DFT results

reduced-density amorphous InGaZnO<sub>4</sub> (ρ = 5.53 g cm⁻³), O atom (neighbours Ga at 1.82 Å (which has 4 O), Zn at 2.02 Å (5 O), In at 2.08 Å (5 O); 2.38 Å from the defect) at an O vacancy (charge +2; the missing O was bonded to 1 In and 2 Ga; nearest metals In at 2.3 Å, Ga at 2.5 Å, Zn at 2.9 Å, Ga at 3.1 Å and Ga at 3.5 Å) / r2SCAN (remark: such values missed their lab check; a learned potential made the glass) / ¹⁷O C_Q: 5.73 MHz / asymmetry η<sub>Q</sub> of the quadrupole coupling tensor: 0.44